First-principles data

CRuTi2 (space group P6_3/mmc, No. 194) / PBEsol / elastic stiffness constant C33 413.9 GPa / elastic stiffness constant C44 35.73 GPa / Poisson's ratio (Voigt–Reuss–Hill average) 0.344 / longitudinal sound velocity v_l (polycrystalline) 6.781 km s⁻¹ / transverse acoustic velocity v_T in polycrystalline form 3.304 km s⁻¹ / θ_D^el 478.7 K
Rh2In3 (space group P-3m1) / PBEsol / elastic stiffness constant C33 248.7 GPa / elastic stiffness constant C44 39.10 GPa / Poisson's ratio (Voigt–Reuss–Hill average) 0.337 / longitudinal sound velocity v_l (polycrystalline) 4.502 km s⁻¹ / transverse acoustic velocity v_T in polycrystalline form 2.231 km s⁻¹ / θ_D^el 280.1 K
AgCu2Fe (space group I-4m2, No. 119) / PBEsol / elastic stiffness constant C33 181.8 GPa / elastic stiffness constant C44 80.94 GPa / Poisson's ratio (Voigt–Reuss–Hill average) 0.359 / longitudinal sound velocity v_l (polycrystalline) 4.792 km s⁻¹ / transverse acoustic velocity v_T in polycrystalline form 2.245 km s⁻¹ / θ_D^el 321.3 K
AuCuP2Sr2 (space group P-6m2, No. 187) / r2SCAN / elastic stiffness constant C33 94.92 GPa / elastic stiffness constant C44 38.55 GPa / Poisson's ratio (Voigt–Reuss–Hill average) 0.253 / longitudinal sound velocity v_l (polycrystalline) 4.505 km s⁻¹ / transverse acoustic velocity v_T in polycrystalline form 2.593 km s⁻¹ / θ_D^el 305.8 K
Sc4Sb2PTe (space group P4/mmm) / PBEsol / elastic stiffness constant C33 183.8 GPa / elastic stiffness constant C44 30.75 GPa / Poisson's ratio (Voigt–Reuss–Hill average) 0.260 / longitudinal sound velocity v_l (polycrystalline) 5.125 km s⁻¹ / transverse acoustic velocity v_T in polycrystalline form 2.917 km s⁻¹ / θ_D^el 340.0 K
In2O6SnSr (space group R-3, No. 148) / PBEsol / elastic stiffness constant C33 117.8 GPa / elastic stiffness constant C44 30.91 GPa / Poisson's ratio (Voigt–Reuss–Hill average) 0.278 / longitudinal sound velocity v_l (polycrystalline) 5.277 km s⁻¹ / transverse acoustic velocity v_T in polycrystalline form 2.925 km s⁻¹ / θ_D^el 388.6 K
KTaF6 (space group P42/mcm) / r2SCAN / elastic stiffness constant C33 29.22 GPa / elastic stiffness constant C44 1.40 GPa / Poisson's ratio (Voigt–Reuss–Hill average) 0.417
Sn2Ge3C (space group P3m1) / PBEsol / elastic stiffness constant C33 153.7 GPa / elastic stiffness constant C44 34.55 GPa / Poisson's ratio (Voigt–Reuss–Hill average) 0.270 / Vickers hardness predicted by an empirical model 5.700 GPa / longitudinal sound velocity v_l (polycrystalline) 4.540 km s⁻¹ / transverse acoustic velocity v_T in polycrystalline form 2.549 km s⁻¹